Calculated properties

compound & symmetry & case & theory & remark & result \\
\hline
titanium silicide TiSi$_{2}$ & Fddd & Ti self-interstitial, Ti interstitial sharing a Si site with the Si atom as a dumbbell, lowest-energy such geometry found, lattice parameters ordered a < b < c & RPBE + dilute-defect thermodynamics with r²SCAN vibrations & not checked against measurements & log10 of the equilibrium concentration per lattice site at 400 °C (stoichiometric crystal) -26.6; log10 of the equilibrium concentration per lattice site at 400 °C (0.2 at.% excess Si) -36.6; log10 of the equilibrium concentration per lattice site at 400 °C (0.2 at.% excess Ti) -17.8 \\
Zr2Si & I4/mcm & interstitial Zr, in an open site, not as a dumbbell, lowest such form found & RPBE + dilute-defect thermodynamics with r²SCAN vibrations & not checked against measurements & log10 of the equilibrium concentration per lattice site at 400 °C (stoichiometric crystal) -42.0; log10 of the equilibrium concentration per lattice site at 400 °C (0.2 at.% excess Si) -46.7; log10 of the equilibrium concentration per lattice site at 400 °C (0.2 at.% excess Zr) -35.8 \\
Pt-Al compound PtAl$_{2}$ & Fm-3m & Pt vacancy defect & RPBE + dilute-defect thermodynamics with r²SCAN vibrations & the same calculation in r2SCAN missed its lab check on diffusion in compounds & log10 of the equilibrium concentration per lattice site at 400 °C (stoichiometric crystal) -12.3; log10 of the equilibrium concentration per lattice site at 400 °C (0.2 at.% excess Al) -7.8; log10 of the equilibrium concentration per lattice site at 400 °C (0.2 at.% excess Pt) -15.0 \\
Cu & Fm-3m & monovacancy & PBEsol + dilute-defect thermodynamics with r²SCAN vibrations & the same calculation in r2SCAN missed its lab check on diffusion in compounds, but not in pure metals & log10 of the equilibrium concentration per lattice site at 400 °C -9.0 \\
lutetium silicide LuSi & Cmcm & Lu vacancy defect & r²SCAN + dilute-defect thermodynamics with r²SCAN vibrations & this method missed its lab check on diffusion in compounds & log10 of the equilibrium concentration per lattice site at 400 °C (stoichiometric crystal) -15.1; log10 of the equilibrium concentration per lattice site at 400 °C (0.2 at.% excess Lu) -27.8; log10 of the equilibrium concentration per lattice site at 400 °C (0.2 at.% excess Si) -6.6 \\
palladium silicide Pd$_{2}$Si & P-62m & Si-on-Pd antisite defect, lowest among the forms found for sites of Wyckoff multiplicity 3 and point symmetry m2m & PBEsol + dilute-defect thermodynamics with r²SCAN vibrations & not checked against measurements; the vibrations may not be converged with the k-points; the crystal distorts easily, so it may depend on the cell; may be far off, as the crystal is nearly unstable & log10 of the equilibrium concentration per lattice site at 400 °C (stoichiometric crystal) -17.3; log10 of the equilibrium concentration per lattice site at 400 °C (0.2 at.% excess Pd) -28.3; log10 of the equilibrium concentration per lattice site at 400 °C (0.2 at.% excess Si) -6.1 \\
NiSi & Pnma & interstitial Ni, in an open site, not as a dumbbell, lowest such form found & PBEsol + dilute-defect thermodynamics with r²SCAN vibrations & not checked against measurements & log10 of the equilibrium concentration per lattice site at 400 °C (stoichiometric crystal) -8.9; log10 of the equilibrium concentration per lattice site at 400 °C (0.2 at.% excess Ni) -3.7; log10 of the equilibrium concentration per lattice site at 400 °C (0.2 at.% excess Si) -15.0 \\
Cu2Al3 & P-3m1 & Al on Cu's site & PBEsol + dilute-defect thermodynamics with r²SCAN vibrations & not checked against measurements & log10 of the equilibrium concentration per lattice site at 400 °C (stoichiometric crystal) -8.8; log10 of the equilibrium concentration per lattice site at 400 °C (0.2 at.% excess Al) -8.7; log10 of the equilibrium concentration per lattice site at 400 °C (0.2 at.% excess Cu) -8.8 \\
Al-Re compound Al$_{6}$Re & Cmcm & Re-on-Al antisite defect, Wyckoff multiplicity 8, site symmetry ..m & PBEsol + dilute-defect thermodynamics with r²SCAN vibrations & not checked against measurements & log10 of the equilibrium concentration per lattice site at 400 °C (stoichiometric crystal) -19.8; log10 of the equilibrium concentration per lattice site at 400 °C (0.2 at.% excess Al) -27.8; log10 of the equilibrium concentration per lattice site at 400 °C (0.2 at.% excess Re) -10.8 \\
molybdenum silicide Mo$_{5}$Si$_{3}$ & I4/mcm & Mo_Si antisite paired with an Si interstitial, lowest-energy configuration found & r²SCAN + dilute-defect thermodynamics with r²SCAN vibrations & not checked against measurements & log10 of the equilibrium concentration per lattice site at 400 °C (stoichiometric crystal) -37.9; log10 of the equilibrium concentration per lattice site at 400 °C (0.2 at.% excess Mo) -35.6; log10 of the equilibrium concentration per lattice site at 400 °C (0.2 at.% excess Si) -40.6 \\
Al-Zr compound Al$_{3}$Zr & I4/mmm & Zr self-interstitial, Strukturbericht D0_23, non-split, open-site interstitial, lowest E$_{f}$ of those found & PBEsol + dilute-defect thermodynamics with r²SCAN vibrations & not checked against measurements & log10 of the equilibrium concentration per lattice site at 400 °C (stoichiometric crystal) -28.0; log10 of the equilibrium concentration per lattice site at 400 °C (0.2 at.% excess Al) -35.6; log10 of the equilibrium concentration per lattice site at 400 °C (0.2 at.% excess Zr) -21.3 \\
rhodium silicide Rh$_{2}$Si & Pnma & Rh-on-Si antisite defect & r²SCAN + dilute-defect thermodynamics with r²SCAN vibrations & not checked against measurements & log10 of the equilibrium concentration per lattice site at 400 °C (stoichiometric crystal) -10.7; log10 of the equilibrium concentration per lattice site at 400 °C (0.2 at.% excess Rh) -2.7; log10 of the equilibrium concentration per lattice site at 400 °C (0.2 at.% excess Si) -26.2 \\